First-principles data

Sr3Al3Ge2TaO14 (No. 150); WC (remark: doubtful); reciprocal of the direction-averaged inverse hole effective mass 2.901 mₑ
Na2UF8 (I4/mmm); PBEsol; reciprocal of the direction-averaged inverse hole effective mass 4.007 mₑ
Na2AgTlF6 (No. 146), -2% isotropic strain within the (11-20) plane; PBEsol (remark: doubtful); reciprocal of the direction-averaged inverse hole effective mass 7.603 mₑ
tetragonal hafnium oxide; r²SCAN (remark: doubtful); reciprocal of the direction-averaged inverse hole effective mass 1.267 mₑ
AgNCO (No. 11); GLLB-SC (remark: doubtful); reciprocal of the direction-averaged inverse hole effective mass 1.675 mₑ
LiAuH2S2 (Pm), at 9 GPa; PBEsol; reciprocal of the direction-averaged inverse hole effective mass 0.290 mₑ
C4H5N3O2 (P1); GLLB-SC; reciprocal of the direction-averaged inverse hole effective mass 1.824 mₑ
NaCuCdS2 (P3m1); r²SCAN (remark: doubtful); reciprocal of the direction-averaged inverse hole effective mass 0.334 mₑ